Relaxed structures from a DFT study of the reaction (O)2Ti(OiPr)2* + H2O → (O)2Ti(OH)(OiPr)* + iPrOH (co-reactant's ligand exchange; following O-H* + Ti(OiPr)4 → O-Ti(OiPr)3* + iPrOH and then O-H* + O-Ti(OiPr)3* → (O)2Ti(OiPr)2* + iPrOH; the grafted Ti is bonded to two O of the surface) on hydroxylated anatase TiO2(001), with 4.7 terminal OH per nm²

They can include metastable forms and reference structures, such as a clean host or a free molecule. Learned potentials proposed many of the starting structures, and made any amorphous part.

A slab (C6H26O81Ti37), relaxed in r2SCAN+rVV10 with the first 63 atoms held:
150
Lattice="11.3252 0 0 0 11.3252 0 0 0 30" pbc="T T F"
H 8.209 0.358 6
H 1.219 0.565 6.51
H 5.074 3.08 6.616
O 7.602 0.597 6.709
H 11.316 2.146 6.725
O 0.296 0.587 6.818
O 3.492 0.589 6.821
H 3.692 1.567 6.768
H 7.426 2.144 6.76
O 11.254 3.138 6.788
O 4.137 3.077 6.883
O 7.269 3.125 6.881
O 0.017 5.879 7.621
O 3.733 5.895 7.627
O 7.56 5.909 7.598
O 11.28 9.149 7.622
O 3.805 9.166 7.598
O 7.571 9.197 7.658
Ti 11.31 4.165 8.206
Ti 3.755 10.856 8.22
Ti 7.536 10.867 8.233
Ti 3.772 4.221 8.28
Ti 7.527 4.213 8.252
Ti 11.322 10.812 8.269
Ti -0.001 7.499 8.414
Ti 3.772 7.538 8.405
Ti 7.549 7.511 8.417
O 9.453 11.131 8.65
O 5.666 11.151 8.643
O 1.91 3.917 8.657
O 9.411 4.004 8.693
O 5.644 4.198 8.778
O 5.663 7.532 8.775
O 9.434 7.519 8.785
O 1.884 7.566 8.78
O 1.871 10.9 8.752
O 3.765 3.738 10.233
O 7.541 3.722 10.218
O 11.323 3.737 10.187
O 7.551 11.246 10.197
O 11.315 11.25 10.237
O 3.781 11.277 10.204
O 3.774 7.502 10.328
O 7.546 7.479 10.333
O 11.324 7.494 10.337
Ti 1.874 3.714 10.639
Ti 9.431 3.734 10.633
Ti 5.655 11.305 10.639
Ti 9.438 11.298 10.65
Ti 5.659 3.75 10.664
Ti 1.887 7.501 10.727
Ti 5.658 7.518 10.728
Ti 9.437 7.51 10.728
Ti 1.89 11.271 10.658
O 1.876 1.839 11.058
O 5.665 1.846 11.06
O 9.434 1.844 11.06
O 1.883 5.615 11.093
O 5.657 5.632 11.125
O 9.435 5.617 11.103
O 1.894 9.389 11.119
O 5.66 9.404 11.093
O 9.427 9.398 11.096
O 5.651 11.285 12.6
O 9.446 11.3 12.641
O 1.878 3.721 12.673
O 5.666 3.723 12.694
O 9.424 3.727 12.68
O 1.889 7.504 12.683
O 5.653 7.517 12.7
O 9.42 7.516 12.676
O 1.885 11.291 12.65
Ti 1.88 9.409 13.04
Ti 5.653 9.409 13.029
Ti 9.436 9.42 13.028
Ti 5.657 1.826 13.074
Ti 1.886 1.852 13.105
Ti 9.455 1.873 13.101
Ti 1.867 5.601 13.111
Ti 5.65 5.588 13.126
Ti 9.434 5.611 13.113
O 3.771 9.421 13.435
O 7.543 9.427 13.423
O 11.321 9.391 13.425
O 3.776 1.846 13.522
O 7.563 1.816 13.514
O 11.312 5.599 13.524
O 11.322 1.827 13.552
O 3.77 5.613 13.558
O 7.526 5.621 13.568
O 5.675 1.382 14.956
O 1.876 5.941 15.043
O 9.42 5.984 15.025
O 1.883 9.419 14.989
O 9.429 9.405 14.973
O 5.659 9.453 14.984
O 1.907 1.629 15.064
O 9.423 1.729 15.115
O 5.641 5.782 15.128
Ti 7.546 9.418 15.339
Ti 3.769 9.414 15.354
Ti 11.318 9.415 15.353
Ti 0.018 1.435 15.549
Ti 3.798 1.381 15.493
Ti 7.55 1.395 15.457
Ti 3.753 6.07 15.52
Ti 7.543 6.087 15.524
Ti 11.306 6.124 15.516
O 3.784 7.754 16.123
O 7.511 7.775 16.129
O 7.604 11.06 16.136
O 11.298 11.068 16.131
O 11.319 7.821 16.184
O 3.747 11.032 16.174
O 7.12 2.562 16.834
O 4.118 2.481 16.858
H 3.924 3.469 16.904
H 7.483 4.066 16.946
O 11.253 5.057 16.877
O 0.132 2.398 17.031
H 6.161 2.541 17.03
O 3.576 4.963 16.969
O 7.715 5.044 16.998
H 2.818 4.91 17.592
H 8.906 5.004 18.107
H 9.295 0.934 18.164
Ti 0.003 3.741 18.254
O 9.564 4.752 18.822
O 1.655 4.209 18.888
C 9.398 0.683 19.22
H 0.21 0.786 19.199
H 4.201 3.446 19.231
H 9.361 10.921 19.312
H 9.106 4.171 19.442
O 10.744 2.635 19.601
H 8.549 1.107 19.763
C 10.705 1.223 19.772
H 3.987 5.095 19.849
C 3.767 4.041 20.033
C 2.271 3.816 20.128
H 2.074 2.746 20.268
H 4.24 3.75 20.974
H 1.796 5.669 21.113
C 10.886 0.908 21.246
H 0.567 4.401 21.318
C 1.638 4.599 21.264
H 10.896 11.153 21.406
H 0.498 1.323 21.618
H 10.065 1.337 21.825
H 2.086 4.314 22.218

A slab (C6H26O81Ti37), relaxed in r2SCAN+rVV10 with the first 63 atoms held:
150
Lattice="11.3252 0 0 0 11.3252 0 0 0 30" pbc="T T F"
H 8.209 0.358 6
H 1.219 0.565 6.51
H 5.074 3.08 6.616
O 7.602 0.597 6.709
H 11.316 2.146 6.725
O 0.296 0.587 6.818
O 3.492 0.589 6.821
H 3.692 1.567 6.768
H 7.426 2.144 6.76
O 11.254 3.138 6.788
O 4.137 3.077 6.883
O 7.269 3.125 6.881
O 0.017 5.879 7.621
O 3.733 5.895 7.627
O 7.56 5.909 7.598
O 11.28 9.149 7.622
O 3.805 9.166 7.598
O 7.571 9.197 7.658
Ti 11.31 4.165 8.206
Ti 3.755 10.856 8.22
Ti 7.536 10.867 8.233
Ti 3.772 4.221 8.28
Ti 7.527 4.213 8.252
Ti 11.322 10.812 8.269
Ti -0.001 7.499 8.414
Ti 3.772 7.538 8.405
Ti 7.549 7.511 8.417
O 9.453 11.131 8.65
O 5.666 11.151 8.643
O 1.91 3.917 8.657
O 9.411 4.004 8.693
O 5.644 4.198 8.778
O 5.663 7.532 8.775
O 9.434 7.519 8.785
O 1.884 7.566 8.78
O 1.871 10.9 8.752
O 3.765 3.738 10.233
O 7.541 3.722 10.218
O 11.323 3.737 10.187
O 7.551 11.246 10.197
O 11.315 11.25 10.237
O 3.781 11.277 10.204
O 3.774 7.502 10.328
O 7.546 7.479 10.333
O 11.324 7.494 10.337
Ti 1.874 3.714 10.639
Ti 9.431 3.734 10.633
Ti 5.655 11.305 10.639
Ti 9.438 11.298 10.65
Ti 5.659 3.75 10.664
Ti 1.887 7.501 10.727
Ti 5.658 7.518 10.728
Ti 9.437 7.51 10.728
Ti 1.89 11.271 10.658
O 1.876 1.839 11.058
O 5.665 1.846 11.06
O 9.434 1.844 11.06
O 1.883 5.615 11.093
O 5.657 5.632 11.125
O 9.435 5.617 11.103
O 1.894 9.389 11.119
O 5.66 9.404 11.093
O 9.427 9.398 11.096
O 1.888 11.291 12.648
O 5.65 11.285 12.6
O 9.445 11.3 12.639
O 1.883 3.723 12.673
O 5.665 3.725 12.693
O 9.419 3.729 12.68
O 1.885 7.504 12.685
O 5.655 7.517 12.701
O 9.422 7.516 12.677
Ti 1.878 9.408 13.041
Ti 5.654 9.409 13.029
Ti 9.437 9.419 13.029
Ti 5.658 1.827 13.074
Ti 1.888 1.85 13.103
Ti 9.453 1.871 13.098
Ti 1.865 5.599 13.113
Ti 5.651 5.588 13.126
Ti 9.433 5.61 13.114
O 3.771 9.425 13.434
O 7.543 9.433 13.424
O 11.32 9.403 13.427
O 7.559 1.819 13.512
O 11.323 1.836 13.539
O 3.78 1.851 13.523
O 11.312 5.601 13.526
O 3.77 5.626 13.559
O 7.524 5.627 13.57
O 5.676 1.384 14.961
O 9.42 5.964 15.031
O 1.884 9.411 14.99
O 5.66 9.444 14.983
O 9.429 9.396 14.975
O 1.91 1.6 15.052
O 9.418 1.702 15.099
O 5.638 5.756 15.138
O 1.876 5.911 15.053
Ti 7.547 9.414 15.339
Ti 3.769 9.411 15.351
Ti 11.319 9.413 15.358
Ti 0.018 1.423 15.534
Ti 3.797 1.377 15.492
Ti 7.55 1.387 15.454
Ti 3.756 6.061 15.519
Ti 7.543 6.08 15.53
Ti 11.304 6.111 15.526
O 3.784 7.743 16.112
O 7.508 7.768 16.126
O 7.602 11.053 16.143
O 11.299 11.053 16.146
O 11.322 7.809 16.18
O 3.752 11.026 16.173
O 7.149 2.563 16.834
O 4.095 2.481 16.858
H 3.893 3.464 16.926
O 11.241 5.063 16.905
O 0.111 2.438 16.957
H 6.192 2.552 17.035
H 7.525 4.079 16.979
O 3.566 4.967 17
O 7.724 5.061 17.02
H 2.773 4.973 17.56
H 9.52 1.033 18.079
H 8.916 5.19 18.179
Ti 11.157 3.723 18.252
O 9.565 4.999 18.915
H 0.353 0.309 18.999
C 9.726 1.204 19.145
O 1.395 4.012 19.098
O 10.243 2.521 19.281
H 3.992 3.429 19.276
H 9.072 4.456 19.544
H 10.404 10.51 19.486
C 10.775 0.206 19.601
H 7.704 1.827 19.555
H 7.992 0.101 19.796
C 8.426 1.094 19.92
H 1.952 2.255 20.001
C 2.037 3.332 20.189
C 3.501 3.727 20.202
H 3.6 4.808 20.325
H 11.022 0.371 20.652
H 8.603 1.266 20.985
H 4.01 3.236 21.034
H 0.277 3.384 21.434
C 1.326 3.681 21.483
H 1.384 4.757 21.664
H 1.792 3.162 22.322

A slab (C6H26O81Ti37), relaxed in r2SCAN+rVV10 with the first 63 atoms held:
150
Lattice="11.3252 0 0 0 11.3252 0 0 0 30" pbc="T T F"
H 8.209 0.358 6
H 1.219 0.565 6.51
H 5.074 3.08 6.616
O 7.602 0.597 6.709
H 11.316 2.146 6.725
O 0.296 0.587 6.818
O 3.492 0.589 6.821
H 3.692 1.567 6.768
H 7.426 2.144 6.76
O 11.254 3.138 6.788
O 4.137 3.077 6.883
O 7.269 3.125 6.881
O 0.017 5.879 7.621
O 3.733 5.895 7.627
O 7.56 5.909 7.598
O 11.28 9.149 7.622
O 3.805 9.166 7.598
O 7.571 9.197 7.658
Ti 11.31 4.165 8.206
Ti 3.755 10.856 8.22
Ti 7.536 10.867 8.233
Ti 3.772 4.221 8.28
Ti 7.527 4.213 8.252
Ti 11.322 10.812 8.269
Ti -0.001 7.499 8.414
Ti 3.772 7.538 8.405
Ti 7.549 7.511 8.417
O 9.453 11.131 8.65
O 5.666 11.151 8.643
O 1.91 3.917 8.657
O 9.411 4.004 8.693
O 5.644 4.198 8.778
O 5.663 7.532 8.775
O 9.434 7.519 8.785
O 1.884 7.566 8.78
O 1.871 10.9 8.752
O 3.765 3.738 10.233
O 7.541 3.722 10.218
O 11.323 3.737 10.187
O 7.551 11.246 10.197
O 11.315 11.25 10.237
O 3.781 11.277 10.204
O 3.774 7.502 10.328
O 7.546 7.479 10.333
O 11.324 7.494 10.337
Ti 1.874 3.714 10.639
Ti 9.431 3.734 10.633
Ti 5.655 11.305 10.639
Ti 9.438 11.298 10.65
Ti 5.659 3.75 10.664
Ti 1.887 7.501 10.727
Ti 5.658 7.518 10.728
Ti 9.437 7.51 10.728
Ti 1.89 11.271 10.658
O 1.876 1.839 11.058
O 5.665 1.846 11.06
O 9.434 1.844 11.06
O 1.883 5.615 11.093
O 5.657 5.632 11.125
O 9.435 5.617 11.103
O 1.894 9.389 11.119
O 5.66 9.404 11.093
O 9.427 9.398 11.096
O 1.89 11.29 12.649
O 5.65 11.285 12.601
O 9.448 11.299 12.64
O 1.885 3.722 12.673
O 5.666 3.724 12.693
O 9.422 3.729 12.68
O 1.887 7.504 12.685
O 5.659 7.517 12.702
O 9.422 7.516 12.676
Ti 1.88 9.408 13.041
Ti 5.656 9.409 13.03
Ti 9.441 9.42 13.029
Ti 5.658 1.826 13.073
Ti 1.889 1.85 13.104
Ti 9.457 1.871 13.098
Ti 1.867 5.599 13.112
Ti 5.655 5.588 13.125
Ti 9.433 5.611 13.113
O 3.773 9.423 13.435
O 7.545 9.434 13.425
O 11.322 9.398 13.429
O 0 1.836 13.541
O 7.561 1.817 13.509
O 3.781 1.85 13.524
O 11.313 5.6 13.524
O 3.774 5.627 13.557
O 7.525 5.623 13.571
O 5.678 1.385 14.96
O 1.879 5.916 15.049
O 9.42 5.977 15.025
O 1.885 9.413 14.991
O 9.43 9.395 14.976
O 5.662 9.451 14.984
O 1.912 1.606 15.056
O 9.421 1.705 15.1
O 5.642 5.754 15.14
Ti 7.548 9.417 15.339
Ti 3.77 9.412 15.351
Ti 11.32 9.411 15.361
Ti 0.02 1.424 15.537
Ti 3.8 1.38 15.493
Ti 7.552 1.39 15.451
Ti 3.758 6.063 15.515
Ti 7.546 6.082 15.533
Ti 11.305 6.11 15.52
O 3.79 7.747 16.112
O 7.506 7.771 16.127
O 7.605 11.057 16.144
O 11.3 11.054 16.146
O 0 7.808 16.184
O 3.753 11.03 16.173
O 7.149 2.573 16.825
O 4.108 2.481 16.863
H 3.914 3.466 16.922
O 11.238 5.041 16.878
O 0.113 2.433 16.966
H 6.192 2.563 17.026
H 7.54 4.086 16.979
O 3.555 4.964 16.989
O 7.743 5.067 17.024
H 2.724 4.931 17.497
H 9.351 1.288 18.111
H 8.976 5.187 18.166
Ti 11.245 3.73 18.262
O 9.629 4.999 18.898
H 11.297 0.087 19.011
O 1.536 4.08 18.968
C 9.588 1.382 19.18
H 3.23 2.987 19.225
O 10.388 2.545 19.35
H 9.798 10.581 19.447
C 10.385 0.163 19.604
H 7.742 2.42 19.609
H 9.137 4.495 19.557
H 3.715 5.376 19.67
H 7.65 0.673 19.81
C 2.543 3.569 19.852
C 8.293 1.543 19.956
H 1.418 1.823 20.448
C 3.279 4.753 20.452
H 10.649 0.23 20.663
C 1.933 2.667 20.905
H 8.502 1.649 21.023
H 2.593 5.361 21.045
H 4.084 4.402 21.101
H 1.213 3.22 21.512
H 2.719 2.285 21.559

A slab (C6H26O81Ti37), relaxed in r2SCAN+rVV10 with the first 63 atoms held:
150
Lattice="11.3252 0 0 0 11.3252 0 0 0 30" pbc="T T F"
H 8.209 0.358 6
H 1.219 0.565 6.51
H 5.074 3.08 6.616
O 7.602 0.597 6.709
H 11.316 2.146 6.725
O 0.296 0.587 6.818
O 3.492 0.589 6.821
H 3.692 1.567 6.768
H 7.426 2.144 6.76
O 11.254 3.138 6.788
O 4.137 3.077 6.883
O 7.269 3.125 6.881
O 0.017 5.879 7.621
O 3.733 5.895 7.627
O 7.56 5.909 7.598
O 11.28 9.149 7.622
O 3.805 9.166 7.598
O 7.571 9.197 7.658
Ti 11.31 4.165 8.206
Ti 3.755 10.856 8.22
Ti 7.536 10.867 8.233
Ti 3.772 4.221 8.28
Ti 7.527 4.213 8.252
Ti 11.322 10.812 8.269
Ti -0.001 7.499 8.414
Ti 3.772 7.538 8.405
Ti 7.549 7.511 8.417
O 9.453 11.131 8.65
O 5.666 11.151 8.643
O 1.91 3.917 8.657
O 9.411 4.004 8.693
O 5.644 4.198 8.778
O 5.663 7.532 8.775
O 9.434 7.519 8.785
O 1.884 7.566 8.78
O 1.871 10.9 8.752
O 3.765 3.738 10.233
O 7.541 3.722 10.218
O 11.323 3.737 10.187
O 7.551 11.246 10.197
O 11.315 11.25 10.237
O 3.781 11.277 10.204
O 3.774 7.502 10.328
O 7.546 7.479 10.333
O 11.324 7.494 10.337
Ti 1.874 3.714 10.639
Ti 9.431 3.734 10.633
Ti 5.655 11.305 10.639
Ti 9.438 11.298 10.65
Ti 5.659 3.75 10.664
Ti 1.887 7.501 10.727
Ti 5.658 7.518 10.728
Ti 9.437 7.51 10.728
Ti 1.89 11.271 10.658
O 1.876 1.839 11.058
O 5.665 1.846 11.06
O 9.434 1.844 11.06
O 1.883 5.615 11.093
O 5.657 5.632 11.125
O 9.435 5.617 11.103
O 1.894 9.389 11.119
O 5.66 9.404 11.093
O 9.427 9.398 11.096
O 1.888 11.288 12.646
O 5.647 11.29 12.618
O 9.431 11.297 12.633
O 1.879 3.717 12.672
O 5.665 3.725 12.694
O 9.426 3.723 12.679
O 1.872 7.503 12.688
O 5.663 7.521 12.688
O 9.44 7.514 12.684
Ti 1.875 9.406 13.039
Ti 5.656 9.414 13.028
Ti 9.434 9.417 13.029
Ti 1.874 1.848 13.099
Ti 5.651 1.843 13.082
Ti 9.436 1.866 13.092
Ti 1.869 5.596 13.114
Ti 5.671 5.603 13.121
Ti 9.444 5.605 13.121
O 3.768 9.391 13.432
O 7.543 9.401 13.423
O 11.318 9.414 13.429
O 3.769 1.826 13.525
O 7.545 1.801 13.515
O 11.311 1.824 13.533
O 3.772 5.612 13.537
O 11.324 5.592 13.547
O 7.553 5.609 13.562
O 5.656 1.547 15.019
O 1.881 9.445 14.989
O 5.654 9.455 14.982
O 9.43 9.453 14.977
O 1.894 1.618 15.055
O 9.406 1.687 15.088
O 1.883 5.905 15.061
O 5.656 5.9 15.064
O 9.449 5.93 15.054
Ti 3.766 9.408 15.346
Ti 7.544 9.414 15.343
Ti 11.316 9.439 15.357
Ti 3.778 1.386 15.493
Ti 7.55 1.401 15.476
Ti 11.316 1.436 15.527
Ti 3.781 6.094 15.481
Ti 7.561 6.094 15.534
Ti 11.319 6.106 15.548
O 3.761 7.776 16.137
O 7.544 7.803 16.147
O 11.323 7.814 16.144
O 7.553 11.071 16.134
O 3.747 11.053 16.156
O 11.317 11.072 16.176
O 0.066 2.486 16.924
O 7.269 2.511 16.939
H 3.939 3.424 16.918
O 3.772 4.947 16.879
O 3.892 2.417 16.993
H 7.522 4.063 16.976
O 0.004 5.112 17.006
O 7.587 5.059 16.956
H 6.357 2.456 17.266
H 3.059 4.995 17.602
H 2.694 2.173 18.198
Ti 0.563 3.804 18.175
H 1.442 1.304 18.481
H 9.366 1.506 18.764
O 1.876 2.12 18.761
O 2.075 4.751 18.765
H 8.765 3.915 18.855
H 4.158 6.336 19.119
O 10.701 3.68 19.465
C 9.054 1.958 19.706
C 9.303 3.453 19.689
H 7.99 1.756 19.838
H 3.656 4.008 19.838
C 2.888 4.788 19.947
C 3.56 6.149 20.012
H 2.804 6.932 20.095
H 9.603 1.494 20.528
H 9.135 5.208 20.93
H 4.215 6.203 20.883
C 8.919 4.141 20.984
H 1.599 3.514 21.132
H 7.85 4.014 21.169
C 2.055 4.502 21.181
H 1.261 5.246 21.278
H 9.472 3.71 21.821
H 2.686 4.549 22.071

A slab (C6H24O80Ti37), relaxed in r2SCAN+rVV10 with the first 63 atoms held:
147
Lattice="11.3252 0 0 0 11.3252 0 0 0 30" pbc="T T F"
H 8.209 0.358 6
H 1.219 0.565 6.51
H 5.074 3.08 6.616
O 7.602 0.597 6.709
H 11.316 2.146 6.725
O 0.296 0.587 6.818
O 3.492 0.589 6.821
H 3.692 1.567 6.768
H 7.426 2.144 6.76
O 11.254 3.138 6.788
O 4.137 3.077 6.883
O 7.269 3.125 6.881
O 0.017 5.879 7.621
O 3.733 5.895 7.627
O 7.56 5.909 7.598
O 11.28 9.149 7.622
O 3.805 9.166 7.598
O 7.571 9.197 7.658
Ti 11.31 4.165 8.206
Ti 3.755 10.856 8.22
Ti 7.536 10.867 8.233
Ti 3.772 4.221 8.28
Ti 7.527 4.213 8.252
Ti 11.322 10.812 8.269
Ti -0.001 7.499 8.414
Ti 3.772 7.538 8.405
Ti 7.549 7.511 8.417
O 9.453 11.131 8.65
O 5.666 11.151 8.643
O 1.91 3.917 8.657
O 9.411 4.004 8.693
O 5.644 4.198 8.778
O 5.663 7.532 8.775
O 9.434 7.519 8.785
O 1.884 7.566 8.78
O 1.871 10.9 8.752
O 3.765 3.738 10.233
O 7.541 3.722 10.218
O 11.323 3.737 10.187
O 7.551 11.246 10.197
O 11.315 11.25 10.237
O 3.781 11.277 10.204
O 3.774 7.502 10.328
O 7.546 7.479 10.333
O 11.324 7.494 10.337
Ti 1.874 3.714 10.639
Ti 9.431 3.734 10.633
Ti 5.655 11.305 10.639
Ti 9.438 11.298 10.65
Ti 5.659 3.75 10.664
Ti 1.887 7.501 10.727
Ti 5.658 7.518 10.728
Ti 9.437 7.51 10.728
Ti 1.89 11.271 10.658
O 1.876 1.839 11.058
O 5.665 1.846 11.06
O 9.434 1.844 11.06
O 1.883 5.615 11.093
O 5.657 5.632 11.125
O 9.435 5.617 11.103
O 1.894 9.389 11.119
O 5.66 9.404 11.093
O 9.427 9.398 11.096
O 5.655 11.285 12.602
O 9.432 11.3 12.638
O 1.871 3.72 12.672
O 5.661 3.725 12.697
O 9.44 3.727 12.679
O 1.89 7.504 12.69
O 5.656 7.518 12.695
O 9.422 7.514 12.68
O 1.896 11.294 12.65
Ti 1.889 9.408 13.035
Ti 5.658 9.411 13.029
Ti 9.425 9.417 13.025
Ti 5.662 1.831 13.075
Ti 1.888 1.851 13.108
Ti 9.445 1.868 13.098
Ti 1.872 5.596 13.114
Ti 5.657 5.596 13.13
Ti 9.431 5.606 13.117
O 3.775 9.418 13.433
O 7.541 9.414 13.426
O 11.321 9.412 13.406
O 3.775 1.845 13.529
O 7.561 1.824 13.512
O 11.321 1.815 13.549
O 11.319 5.624 13.532
O 3.763 5.619 13.556
O 7.537 5.611 13.57
O 5.678 1.385 14.959
O 9.442 5.928 15.045
O 1.883 9.438 14.98
O 5.657 9.445 14.988
O 9.433 9.412 14.968
O 1.902 1.658 15.077
O 9.42 1.716 15.104
O 5.637 5.833 15.099
O 1.87 5.858 15.075
Ti 11.319 9.436 15.319
Ti 3.771 9.415 15.352
Ti 7.546 9.4 15.351
Ti 0.008 1.435 15.536
Ti 3.8 1.384 15.495
Ti 7.55 1.379 15.469
Ti 3.763 6.069 15.521
Ti 7.55 6.07 15.548
Ti 11.307 6.129 15.52
O 0.012 7.817 16.12
O 3.749 7.758 16.117
O 7.533 7.78 16.149
O 7.604 11.046 16.145
O 11.303 11.075 16.116
O 3.741 11.037 16.172
O 4.132 2.463 16.877
O 7.141 2.506 16.872
H 4.015 3.462 16.9
O 0.06 2.394 17.04
H 7.496 4.041 16.982
O 3.703 4.968 16.976
O 7.625 5.03 16.966
O 11.246 5.205 17.038
H 6.184 2.493 17.08
H 2.967 4.847 17.623
Ti 0.218 3.813 18.147
H 9.194 1.421 18.619
O 1.932 3.999 18.755
H 2.524 1.417 18.852
H 8.332 3.693 19.204
O 10.353 3.641 19.45
H 3.751 3.47 19.483
C 8.971 1.689 19.652
C 2.356 1.878 19.826
C 2.702 3.355 19.781
H 7.965 1.336 19.882
C 9.059 3.19 19.851
H 1.309 1.742 20.112
H 9.68 1.177 20.308
H 2.976 1.364 20.563
H 2.709 5.12 21.022
C 2.459 4.062 21.1
C 8.834 3.61 21.29
H 1.407 3.972 21.384
H 8.924 4.692 21.393
H 7.836 3.312 21.616
H 9.568 3.133 21.943
H 3.07 3.617 21.887

A slab (C6H24O80Ti37), relaxed in r2SCAN+rVV10 with the first 63 atoms held:
147
Lattice="11.3252 0 0 0 11.3252 0 0 0 30" pbc="T T F"
H 8.209 0.358 6
H 1.219 0.565 6.51
H 5.074 3.08 6.616
O 7.602 0.597 6.709
H 11.316 2.146 6.725
O 0.296 0.587 6.818
O 3.492 0.589 6.821
H 3.692 1.567 6.768
H 7.426 2.144 6.76
O 11.254 3.138 6.788
O 4.137 3.077 6.883
O 7.269 3.125 6.881
O 0.017 5.879 7.621
O 3.733 5.895 7.627
O 7.56 5.909 7.598
O 11.28 9.149 7.622
O 3.805 9.166 7.598
O 7.571 9.197 7.658
Ti 11.31 4.165 8.206
Ti 3.755 10.856 8.22
Ti 7.536 10.867 8.233
Ti 3.772 4.221 8.28
Ti 7.527 4.213 8.252
Ti 11.322 10.812 8.269
Ti -0.001 7.499 8.414
Ti 3.772 7.538 8.405
Ti 7.549 7.511 8.417
O 9.453 11.131 8.65
O 5.666 11.151 8.643
O 1.91 3.917 8.657
O 9.411 4.004 8.693
O 5.644 4.198 8.778
O 5.663 7.532 8.775
O 9.434 7.519 8.785
O 1.884 7.566 8.78
O 1.871 10.9 8.752
O 3.765 3.738 10.233
O 7.541 3.722 10.218
O 11.323 3.737 10.187
O 7.551 11.246 10.197
O 11.315 11.25 10.237
O 3.781 11.277 10.204
O 3.774 7.502 10.328
O 7.546 7.479 10.333
O 11.324 7.494 10.337
Ti 1.874 3.714 10.639
Ti 9.431 3.734 10.633
Ti 5.655 11.305 10.639
Ti 9.438 11.298 10.65
Ti 5.659 3.75 10.664
Ti 1.887 7.501 10.727
Ti 5.658 7.518 10.728
Ti 9.437 7.51 10.728
Ti 1.89 11.271 10.658
O 1.876 1.839 11.058
O 5.665 1.846 11.06
O 9.434 1.844 11.06
O 1.883 5.615 11.093
O 5.657 5.632 11.125
O 9.435 5.617 11.103
O 1.894 9.389 11.119
O 5.66 9.404 11.093
O 9.427 9.398 11.096
O 1.904 11.288 12.641
O 5.666 11.299 12.629
O 9.422 11.29 12.626
O 1.883 3.721 12.674
O 5.665 3.732 12.692
O 9.423 3.727 12.683
O 1.882 7.504 12.689
O 5.649 7.522 12.692
O 9.43 7.508 12.688
Ti 1.889 9.406 13.033
Ti 5.659 9.42 13.026
Ti 9.427 9.411 13.022
Ti 1.9 1.843 13.096
Ti 5.673 1.853 13.102
Ti 9.438 1.852 13.089
Ti 1.865 5.593 13.111
Ti 5.649 5.605 13.124
Ti 9.427 5.594 13.126
O 3.775 9.429 13.427
O 7.543 9.407 13.421
O 11.321 9.419 13.407
O 0.002 1.814 13.501
O 3.792 1.839 13.544
O 7.557 1.826 13.53
O 3.757 5.631 13.548
O 11.312 5.617 13.543
O 7.53 5.631 13.575
O 1.887 1.578 15.029
O 9.445 1.592 15.04
O 1.885 9.421 14.981
O 5.66 9.433 14.981
O 9.431 9.419 14.968
O 5.695 1.633 15.068
O 5.618 5.839 15.097
O 9.436 5.842 15.083
O 1.869 5.863 15.071
Ti 3.772 9.435 15.343
Ti 7.547 9.406 15.34
Ti 11.319 9.406 15.32
Ti 0.011 1.363 15.469
Ti 3.786 1.425 15.524
Ti 7.56 1.407 15.516
Ti 3.761 6.092 15.512
Ti 7.534 6.076 15.548
Ti 11.308 6.088 15.542
O 3.749 7.77 16.11
O 7.542 7.785 16.14
O 11.313 7.781 16.117
O 11.321 11.025 16.133
O 7.571 11.058 16.132
O 3.778 11.052 16.156
O 0.019 2.374 16.937
O 3.77 2.48 16.929
O 7.664 2.497 16.984
H 3.782 3.477 17.004
H 7.436 4.072 17.003
O 3.629 5.041 17.035
O 7.488 5.067 16.988
O 0.029 5.194 17.088
H 8.423 2.553 17.598
H 2.834 5.164 17.573
Ti 11.205 3.708 18.119
H 2.04 1.225 18.594
O 9.559 3.503 18.855
O 1.255 3.69 19.259
H 7.86 4.473 19.393
H 3.197 3.173 19.563
C 1.967 1.422 19.664
C 8.73 4.033 19.893
H 0.973 1.13 20.015
C 2.212 2.891 19.953
H 9.781 5.917 19.951
H 2.709 0.807 20.175
H 7.773 2.127 20.213
C 9.483 5.12 20.637
C 8.288 2.895 20.792
H 10.379 4.708 21.109
H 9.152 2.44 21.283
C 2.131 3.224 21.431
H 8.855 5.561 21.412
H 7.606 3.263 21.56
H 2.279 4.292 21.594
H 1.151 2.943 21.826
H 2.895 2.677 21.985
